First-principles data

PBEsol ΔSCF on r2SCAN+rVV10 geometries predicts that a surface W atom (bonded to 10 W, and to C and Al of the adsorbate; 0.1 Å above the adsorbate-free surface's top heavy atom) beside the adsorbed product of the step AlMe* → Al* + Me* (earlier: AlMe3 monomer dissociates at its bond to Me, then the fragment gives Me to the face) on adsorbate-free W(110) (coverage 0.88 × 10¹⁴ cm⁻²) (remark: its lab check passed, but had no case like this; the product may have lower forms) has a W 4f7/2 core-level binding energy (CLBE, Fermi-level reference, aligned to one measured peak) of 31.37 eV and a W 4f7/2 chemical shift referenced to the substrate's own W 4f7/2 line of -0.02 eV.